Formula  Symmetry  Theory  Density [g/cm³]  E$_{hull}$ (compound itself excluded from the hull) [meV atom⁻¹]  Cohesive energy per atom [eV/atom]
Mg$_4$As$_2$O  I4/mmm, #139  r2SCAN+rVV10  3.84  75  3.67